Computed values

With PBEsol, we obtain for Ti2NbRh3 (space group P4/mmm) a bulk modulus of 221 GPa. Calculations on Cr replacing Ag in AgNCO (space group Cmcm) (dopant: Cr, 25%) with r2SCAN+D3(BJ) (remark: doubtful: the moment doesn't fit the electron count, so bands are partly filled on this k-mesh) yield a net spin magnetic moment per cell of 4.075 Bohr magnetons and a maximum spin magnetic moment on a single atom of 3.325 Bohr magnetons.